Ti<sub>3</sub>Se<sub>2</sub>O<sub>4</sub> (No. 5) by DFT (PBE) => volume 25.3 Å³ per atom
CuGaPCl (No. 24) by DFT (PBEsol) => calculated smallest direct gap 0.964 eV